Calculated properties

We ran r2SCAN+rVV10 on Na3CuSb3 in C2/m and found that its intraband plasma frequency is 2.66 eV, its root-mean-square Fermi velocity is 5.52 ×10⁵ m/s, its ρλ is 39.0 ×10⁻¹⁶ Ω m², its min. plasma freq. is 1.89 eV, its largest intraband plasma frequency is 3.51 eV and its resistivity scaling figure of merit ρλ for the best axis is 23.0 ×10⁻¹⁶ Ω m².